Simulation summary

O diffusion along the coincidence interface of Cu(111) with Ru(0001), matched at 13:12 surface cells, rotated by 16.1°, Ru strained by -2.7% and -2.7% / r²SCAN (remark: this method missed its lab check; an idealized interface) / energy of the interstitial O above the most stable state of O there: 0.00 eV
O diffusion along the (10-12)[1-210] symmetric tilt grain boundary in hcp Ti / GGA-PBEsol (remark: the same calculation in r2SCAN missed its lab check; not relaxed in its magnetic state) / energy of the interstitial O above the most stable state of O there: 0.00 eV